compound	symmetry	functional	result
Y₂AsI₂	P3̄m1	r²SCAN+rVV10	DOS at the Fermi level (SOC included) 0.29 per eV per atom
Zr6IrP2	P-62m	r2SCAN	DOS at the Fermi level (SOC included) 0.90 per eV per atom; E_coh with spin-orbit coupling 6.17 eV/atom
NiIr6Ga5	Immm	r2SCAN	DOS at the Fermi level (SOC included) 0.27 per eV per atom
YHf2Zr3N6	C2/m	r2SCAN	DOS at the Fermi level (SOC included) 0.30 per eV per atom; E_coh with spin-orbit coupling 7.05 eV/atom
AgNiTe₄	P2/m	r²SCAN+rVV10	DOS at the Fermi level (SOC included) 0.51 per eV per atom
BiSc₂WO₈	Cmmm	r2SCAN	DOS at the Fermi level (SOC included) 0.14 per eV per atom
NaPu3Br8	R-3m	r²SCAN+rVV10	DOS at the Fermi level (SOC included) 0.82 per eV per atom
Ti₃Ni₂Pt₂As₄	Pm	r2SCAN	DOS at the Fermi level (SOC included) 0.26 per eV per atom
Ni₄Pt₇Al	P1̄	r2SCAN	DOS at the Fermi level (SOC included) 0.89 per eV per atom; E_coh with spin-orbit coupling 5.07 eV/atom
Pt₅GeAs	P4/mmm	r2SCAN	DOS at the Fermi level (SOC included) 0.63 per eV per atom
HfPd₁₂Au₆	R3̄	r2SCAN	DOS at the Fermi level (SOC included) 0.39 per eV per atom
Y₂Pt₆P	R3̄m	r2SCAN	DOS at the Fermi level (SOC included) 0.26 per eV per atom; E_coh with spin-orbit coupling 5.78 eV/atom